## lanthanum silver titanium oxide (LaAgTi2O6) (P4/mmm, no. 123)
SCAN results
calculated smallest direct gap: 2.548 eV

## MgNi6O8 (P-1)
r²SCAN results
largest spin moment on one atom: 0.590 μB